{"formula": "Pb₂Sn₂SeSTe₂", "sg": "#6", "xc": "PET-MAD-S 1.6 (machine-learned potential)", "Hill-averaged shear modulus GH [GPa]": 15.81, "polycrystalline Young's modulus (Hill) [GPa]": 39.60, "highest Γ-point phonon frequency of the simulation cell [cm⁻¹]": 180.6, "ΔH_mix relative to PbSnSTe (P21/m) and PbSnSeTe (P21/m) [meV/atom]": 1.596, "Poisson's ratio νH in the Hill approximation": 0.252, "speed of sound (longitudinal, polycrystalline) [km/s]": 2.650}